Li3BrICl in Cc, No. 9
functional: DFT-r2SCAN
electron band mass: 0.41 m₀

RbKTl2Cl4 in P2/m, No. 10
functional: DFT-r2SCAN
electron band mass: 0.50 m₀

NaLiSc2Te4 in I-4, No. 82
functional: mBEEF
electron band mass: 1.63 m₀

Mg2Cd3STe4 in R3m, No. 160
functional: AM05
electron band mass: 0.11 m₀

In2Ga5P3As4 in R3m, No. 160
functional: DFT-r2SCAN
electron band mass: 0.07 m₀

TiSi3C4 in P-4m2, No. 115
functional: DFT-r2SCAN
remark: doubtful
electron band mass: 0.38 m₀

YInGa2N4 in P3m1
functional: DFT (LDA)
electron band mass: 0.14 m₀

Li2MgPbSe4 in I-4, No. 82
functional: DFT-r2SCAN
remark: doubtful
electron band mass: 0.35 m₀

Hf2SnGeO8 in I-4m2, No. 119
functional: TASK
electron band mass: 0.52 m₀

K3Al2GaSb3H3 in Cm, No. 8
functional: MVS
electron band mass: 0.35 m₀

MgPb2SnTe4 in P2/m
functional: r2SCAN+rVV10
remark: doubtful: the gap is so narrow that the bands may be inverted
electron band mass: 0.23 m₀

GaAlB2N4 in Amm2, No. 38
functional: DFT-r2SCAN
remark: doubtful
electron band mass: 0.49 m₀